{"compound": "amorphous phase of In-Ga-Zn-O with 3:2:1 cation stoichiometry", "system": "O atom (bonded to 2 In, 1 Ga and 1 Zn; 3.84 Å from the defect) at interstitial H (charge -1; as a hydroxyl; nearest metals Ga at 2.4 Å, Zn at 2.6 Å, In at 2.7 Å, Ga at 2.8 Å and In at 2.9 Å)", "method": "r2SCAN", "remark": "not checked against measurements; a learned potential made the glass; it may ionize in a larger cell; metals trap two of the electrons, and in HSE06 such forms are almost never as stable as charge +1; without the cell's charged background, about 0.2 eV higher per unit of positive charge; with the core hole its sign may differ", "initial-state O 1s binding energy relative to the average for oxygen in the defect-free film [eV]": -0.03, "initial-state O 1s core-level binding energy shift relative to the same atom in the defect-free structure [eV]": -0.10}
{"compound": "aluminium nitride (AlN)", "space_group": "#186", "system": "ordered substitutional alloy with B occupying 1/8 of the Al sites, wurtzite, charge-neutral Al7BN8 supercell, space group P3m1, uniaxial tension along [0001], other stress components relaxed", "method": "r2SCAN", "lateral strain ε_lat normal to the plane containing the load axis and [2-1-10] at 8.8% longitudinal tensile strain [%]": -1.3}
{"compound": "[Zr(HPO4)(OH)2(H2O)3] in aqueous solution", "system": "pentagonal bipyramidal, singlet, ligand bound by 2 phosphoryl O, protonated at phosphoryl O; ligand, in any protonation state: phosphate", "method": "ωB97M-V/SMD//B3LYP-D4 with 12 explicit outer waters", "combined IAO charge of all outer-sphere H2O molecules [e]": 0.09}
{"compound": "C15 YPt2", "system": "cell and coordinates from the r²SCAN meta-GGA", "method": "r2SCAN + SOC + Boltzmann transport with a constant mean free path", "remark": "the same calculation in r2SCAN missed its lab check", "Hall carrier concentration nH at 295 K (from the magnitude of the mean RH) [×10²² cm⁻³]": 1.48, "Hall mobility per nanometre of carrier mean free path (T = 295 K) [cm²/Vs]": 1.76}
{"compound": "amorphous InGaZnO4 of low density (5.53 g/cm³)", "system": "O atom (bonded to 1 In and 2 Ga; 2.77 Å from the defect) at an O vacancy (charge +2; the missing O was bonded to 1 In, 2 Ga and 1 Zn; nearest metals Ga at 2.1 Å, Ga at 2.2 Å, In at 2.5 Å, Zn at 2.8 Å and Ga at 3.7 Å)", "method": "r2SCAN", "remark": "such values missed their lab check; a learned potential made the glass", "¹⁷O quadrupolar coupling constant C_Q [MHz]": 5.37, "asymmetry parameter of the nuclear quadrupole interaction": 0.56}
{"compound": "removal of one iodine atom from an isolated SnCl3I molecule to leave SnCl3", "method": "r2SCAN-D4//ωB97X-D3(BJ)", "remark": "not checked against measurements", "0 K bond dissociation energy [eV]": 2.33}
{"compound": "gaseous hafnium tetrabromide (HfBr4)", "system": "Br atom (bonded to Hf; one of 4 alike), gas phase, single molecule", "method": "r2SCAN+rVV10", "Br–Hf bond length [angstrom]": 2.45}
{"compound": "electron-induced heterolytic cleavage SiHF2Br → SiHF2⁺ + Br⁻ in the gas phase", "method": "CCSD(T)//ωB97X-D3(BJ)", "remark": "not checked against measurements", "thermochemical threshold at 0 K [eV]": 9.30}
{"compound": "polar o-Hf0.5Zr0.5O2 with 18.8% of the cations replaced by Gd and 4.69% of the O sites left vacant as compensation", "system": "relaxed lattice parameters and positions (zero stress), one Hf13Zr13Gd6O61 SQS, no configurational averaging", "method": "r2SCAN+rVV10", "remark": "the polar phase is strongly distorted; a more distorted form of the stress-free polar phase is lower", "cell volume normalized per cation site [Å³]": 34.78, "⟨δ_polar⟩ of the anions from fluorite sites [angstrom]": 0.227}
{"compound": "freestanding (011)-oriented HfO2 thin film 8 cation layers thick, cut from the ferroelectric orthorhombic Pca2_1 phase", "system": "polarization along c, fluorine substituted for oxygen 2:1 on both surfaces, 1 O replaced per surface per 37 Å² cell", "method": "r2SCAN on r2SCAN+rVV10 geometries", "remark": "not checked against measurements; it may have no barrier to the lower form; only metastable", "difference in vacuum energy level, positively poled face minus negatively poled face [eV]": -1.32}
{"compound": "clean CoSi2(111) terminated by a Si-Co-Si trilayer", "system": "reaction H2 → H* + H*, 1.10 nm² surface unit cell, gas-phase pressure of 10 Pa", "method": "transition-state theory on rev-vdW-DF2//r2SCAN+rVV10", "remark": "r2SCAN+rVV10 missed its lab check on barriers", "Ea(from adsorbed state, 250 °C) in the Arrhenius rate law [eV]": 0.46, "lg(k/s⁻¹) for the reaction starting from the adsorbed state, 250 °C": 6.6, "decadic logarithm of the reverse reaction rate constant, k in s⁻¹, at 250 °C": 6.5, "log10 of the reactive sticking probability at 250 °C": -4.6}
{"compound": "α-AlF3(11-20) slab", "system": "reaction Al* + F* + Al(CH3)3(g) → Al(CH3)* + AlF(CH3)2(g) at a top Al atom (originally bonded to 5 F), 1.39 nm² surface cell", "method": "RPBE//r2SCAN+rVV10", "remark": "not checked against measurements", "reaction energy of the ligand's uptake [eV]": -0.22}
{"compound": "gaseous RhOF2", "system": "name: difluorooxorhodium", "method": "binary-encounter-Bethe (BEB) theory on Hartree-Fock orbitals with an ωB97M-V threshold", "remark": "not checked against measurements; Hartree-Fock's electronic state may differ from DFT's", "total electron ionization cross section at 100 eV [Å²]": 7.05, "total electron ionization cross section at 200 eV [Å²]": 6.51, "total electron ionization cross section at 500 eV [Å²]": 4.33, "total electron ionization cross section at 1000 eV [Å²]": 2.76}
{"compound": "hydroxylated (101) surface of α-cristobalite SiO2 with 4.9 single silanol groups nm⁻²", "system": "etch step (*CH2)(*O)2SiF + H(g) → (*O)2SiF• + *CH3 (H• breaking the Si-C back bond, from the C side; CH2 in place of one of the site's O neighbours), 1.63 nm² surface cell", "method": "HSE06-D3(BJ)//r2SCAN+rVV10", "remark": "this method missed its lab check on barriers; semilocal DFT tends to lower or remove radicals' barriers", "reaction barrier with respect to the adsorbed reactant [eV]": 1.35, "transition state energy with respect to the separated reactants [eV]": 1.33, "overall barrier height, max(Ej − Ei) for state j after state i [eV]": 1.35}
{"compound": "amorphous phase of In-Ga-Zn-O with 1:1:2 cation stoichiometry", "system": "O atom (neighbours Ga at 1.84 Å (which has 4 O), Zn at 1.95 Å (4 O), Zn at 1.95 Å (4 O), Zn at 2.41 Å (4 O); 2.58 Å from the defect) at an O vacancy holding one H (charge +1; as H on metal; the missing O was bonded to 1 In and 2 Zn; nearest metals Zn at 1.8 Å, Zn at 1.9 Å, In at 2.8 Å, Zn at 2.8 Å and Zn at 3.3 Å)", "method": "LAK on r2SCAN geometries", "remark": "such values missed their lab check; a learned potential made the glass", "¹⁷O quadrupolar coupling constant C_Q [MHz]": 3.30, "asymmetry parameter of the nuclear quadrupole interaction": 0.61}
{"compound": "extra Ti atom on the surface of free-standing pentagonal monolayer PdSe2", "method": "rev-vdW-DF2", "remark": "not checked against measurements", "E_f (q = 0) vs. hcp Ti [eV]": -0.30}
{"compound": "wurtzite GaN alloyed with Lu at 25% of the cation sites", "system": "no applied stress, one quasirandom Ga36Lu12N48 supercell, lowest-energy route found for polarity inversion of 48 f.u., path unconstrained", "method": "LDA", "remark": "not checked against measurements", "barrier height for polarization switching [meV per formula unit]": 88.9}
{"compound": "phosphorus at a coherent Σ3 (111)[1-10] twin boundary in face-centered cubic iridium", "system": "solute in place of Ir, solute density per area 3.12 nm⁻²", "method": "PBEsol + SOC + Landauer transport", "remark": "the same calculation in r2SCAN missed its lab check on pure metals' clean boundaries; may not be converged", "excess specific resistance relative to the clean boundary [fΩ m²]": 0.293, "ASR (area-specific resistance) [fΩ m²]": 0.430, "⟨R⟩, average electron reflection probability [%]": 43.9, "Landauer G/A [×10¹⁵ S/m²]": 1.019}
{"compound": "gas-phase dissociative electron attachment e⁻ + ZnHMe → ZnMe⁻ + H", "method": "r2SCAN-D4//ωB97X-D3(BJ)", "remark": "not checked against measurements", "thermochemical threshold at 0 K [eV]": 2.57}
{"compound": "gaseous CHCCHCCHCHO", "system": "at 10 Pa with 100 Pa N2 as the bath gas", "method": "unimolecular rate theory on r2SCAN-D4//PBE0-D3(BJ)", "remark": "the same calculation in ωB97M-V missed its lab check on main-group rates; faster routes may be missing", "upper bound on the total one-step unimolecular decomposition rate constant, as log10(k/s⁻¹), at 100 °C": -19.9, "upper bound on the total one-step unimolecular decomposition rate constant, as log10(k/s⁻¹), at 200 °C": -11.7, "upper bound on the total one-step unimolecular decomposition rate constant, as log10(k/s⁻¹), at 300 °C": -6.3, "upper bound on the total one-step unimolecular decomposition rate constant, as log10(k/s⁻¹), at 400 °C": -2.6, "temperature for an upper-limit total one-step unimolecular decomposition rate of 0.01 s⁻¹ [°C]": 425}
{"compound": "GaN capped with Si3N4 on its polar surfaces", "system": "Si atom (bonded to 2 N at 1.80 to 1.98 Å and 1 Si at 2.34 Å; 1.4 Å from the defect's centre; 4.2 Å into the amorphous Si3N4 from the interface at the Ga face (0001) of GaN) at an N vacancy (charge -1; 5.1 Å into the amorphous Si3N4 from the interface at the Ga face (0001) of GaN) in a stack", "method": "PBEsol ΔSCF on HSE06 geometries", "remark": "atoms' shifts narrowly missed their lab check; one small model of the interface; includes a wider rearrangement of the stack; the frozen core made Si's shifts 12% too large in test molecules", "final-state term of ΔEB(Si 2p) relative to the same atom in the defect-free model [eV]": -0.46}
{"compound": "hydrogen adatom layer on (110)-oriented tetragonal-phase MoSi2 with Mo/Si surface termination", "system": "surface cell area 1.25 nm²", "method": "RPBE//rev-vdW-DF2", "remark": "not checked against measurements; the surface itself rearranges", "adlayer formation energy per adsorbate at 16.8/nm², with gas-phase H2 as the reference state [eV]": -0.03}
{"compound": "SiHCl3 + SiH(CH3)3 → SiH2Cl2 + SiCl(CH3)3 TS (ligand exchange, gas phase)", "system": "S = 0 pathway", "method": "ωB97X-D3(BJ)", "imaginary frequency magnitude [1/cm]": 218, "Si-Si bond length for the extra bond linking the two reactants [angstrom]": 2.94, "Si-Si Mayer index, additional bond between the reaction partners": 0.17, "Σq_Hirshfeld (atoms of reactant 1) [e]": -0.21}
{"compound": "clean Ti(0001) surface with adsorbed methanol", "system": "molecular adsorption, coverage 0.84 nm⁻²", "method": "vdW-DF2", "remark": "the same calculation in r2SCAN+rVV10 missed its lab check; at best metastable, as a reacted form is lower in r2SCAN+rVV10", "adsorption energy (negative if bound) [eV]": -0.84}